First-principles data

FePd3Ni4 (space group I4/mmm) was studied in PBEsol (remark: without LO-TO splitting), where its highest phonon wavenumber at q = 0 (without LO–TO splitting) equals 270 cm^-1.

Within MACE-MPA-0+D3(BJ) (machine-learned potential), BaSr<sub>2</sub>Bi<sub>2</sub>O<sub>6</sub> (space group I4/mmm) (remark: without LO-TO splitting) is found to have a highest phonon wavenumber at q = 0 (without LO–TO splitting) of 624 cm^-1.

Hf3FeCo2 (space group P-3m1) was studied in MACE-MPA-0 (machine-learned potential) (remark: without LO-TO splitting), where its highest phonon wavenumber at q = 0 (without LO–TO splitting) equals 166 cm^-1.

Within PBEsol, TaWCo<sub>3</sub>Al<sub>3</sub> (space group Pmm2) (remark: without LO-TO splitting) is found to have a highest phonon wavenumber at q = 0 (without LO–TO splitting) of 412 cm^-1.

Within PBEsol, Ti<sub>3</sub>TaIn<sub>2</sub>C<sub>2</sub> (space group P3m1) (remark: without LO-TO splitting) is found to have a highest phonon wavenumber at q = 0 (without LO–TO splitting) of 667 cm^-1.

LaAuCu2 (space group R3m) was studied in SevenNet-l3i5 (machine-learned potential) (remark: without LO-TO splitting), where its highest phonon wavenumber at q = 0 (without LO–TO splitting) equals 165 cm^-1.

Within MACE-MPA-0 (machine-learned potential), LaBiO3 (space group P-3m1) (remark: without LO-TO splitting) is found to have a highest phonon wavenumber at q = 0 (without LO–TO splitting) of 504 cm^-1.

MnFe (space group Pm-3m) was studied in PBEsol (remark: without LO-TO splitting), where its highest phonon wavenumber at q = 0 (without LO–TO splitting) equals 260 cm^-1.

Rh<sub>3</sub>Pt<sub>2</sub>Ni (space group C2/m) was studied in MACE-MPA-0 (machine-learned potential) (remark: without LO-TO splitting), where its highest phonon wavenumber at q = 0 (without LO–TO splitting) equals 224 cm^-1.

Within BEEF-vdW, CsSnH (space group P2<sub>1</sub>/m) (remark: without LO-TO splitting) is found to have a highest phonon wavenumber at q = 0 (without LO–TO splitting) of 1427 cm^-1.

Nb<sub>4</sub>MoSi<sub>3</sub> (space group I4/mcm) was studied in SevenNet-l3i5 (machine-learned potential) (remark: without LO-TO splitting), where its highest phonon wavenumber at q = 0 (without LO–TO splitting) equals 398 cm^-1.

Within PBEsol, Co<sub>6</sub>HfGe<sub>4</sub> (space group P-6m2) (remark: without LO-TO splitting) is found to have a highest phonon wavenumber at q = 0 (without LO–TO splitting) of 336 cm^-1.